Simulation summary

Formula; Case; Method; Bond length from Nb to the ligand's sulfuryl O [Å]; Shortest Nb–O(hydroxide) distance [Å]; Maximum Nb–OH bond distance [Å]; min. Nb–water bond length [Å]; Longest Nb–O(aqua) distance [Å]
aqueous [Nb(SO4)(OH)3(H2O)2]; "distorted octahedral, singlet, ligand bound by 1 sulfuryl O; ligand, in any protonation state: sulfate"; B3LYP-D4/C-PCM with no outer waters; 1.999; 1.873; 1.882; 2.224; 2.249